Calculated properties

[r²SCAN+rVV10] TiO2(100) (P42/mnm)/trirutile MgSb2O6(100) interface: work of separation W_sep = 2.90 J/m2, shortest distance across the interface = 1.90 angstrom, interfacial dipole = -0.781 eV
[r²SCAN] Ti in Cu: dγ_SF/dc = 0.781 mJ/m² per at.%, stacking-fault formation energy per unit area in the pure metal = 51.1 mJ/m², change in crystal volume due to one solute atom = 5.16 Å³
[r²SCAN+rVV10] tetragonal WO3(001)/cubic HfO2(110) interface: work of separation W_sep = 0.598 J/m2, shortest distance across the interface = 2.23 angstrom, interfacial dipole = 0.803 eV
[r²SCAN+rVV10] cubic MgAg(111)/4H-CdBr2(0001) [4H polytype] interface: shortest distance across the interface = 2.96 angstrom, interfacial dipole = -0.0805 eV
[r²SCAN+rVV10] bcc V(110)/hexagonal AlN(0001)A interface, lattice match 3 (remark: this method failed a lab check: work of separation): work of separation W_sep = 4.27 J/m2
[r²SCAN+rVV10] Ruddlesden-Popper Ca3Ti2O7(100)/defect chalcopyrite ZnAl2Se4(100) interface: work of separation W_sep = 0.290 J/m2, shortest distance across the interface = 2.93 angstrom, interfacial dipole = -0.340 eV
[r²SCAN+rVV10] tetragonal CoGa3(111)/hexagonal BN(0001) interface: shortest distance across the interface = 3.29 angstrom, interfacial dipole = 0.581 eV
[r²SCAN+rVV10] fcc Au(111)/spinel Mg2GeO4(111) interface (remark: this method failed a lab check: work of separation): work of separation W_sep = 1.40 J/m2
[r²SCAN+rVV10 with HSE06 band edges] Fm-3m Ag(110) on Fm-3m K2Te(110), fit 2 (remark: this method failed a lab check: a barrier's change between two metals on one substrate): Ec − EF at the interface = 1.04 eV, EF − Ev at the interface = 1.74 eV
[r²SCAN+rVV10 with HSE06 band edges] zinc-blende ZnTe(110) deposited on cubic ScPdSb(100), lattice match 3: valence-band offset (film minus the substrate) = -1.05 eV, conduction-band offset (film minus the substrate) = 0.588 eV
[r²SCAN with HSE06 band edges] interface between Li and BeTe(001) (remark: this method failed a lab check: a barrier's change between two contacts on one III–V crystal; this method failed a lab check: a barrier's change between two nitrides or other such compounds on Si or Ge): Ec − EF at the interface = 0.480 eV, EF − Ev at the interface = 1.93 eV
[r²SCAN+rVV10] P42/mnm MgF2(100) on Fm-3m ZrO2(111): work of separation W_sep = 1.26 J/m2, shortest distance across the interface = 1.99 angstrom, interfacial dipole = 0.297 eV